Computed values

## monoclinic BiSBr (space group P21/m), 2D slab, 1 monolayer
rVV10 results
mh* (harmonic average over directions): 1.056 m_e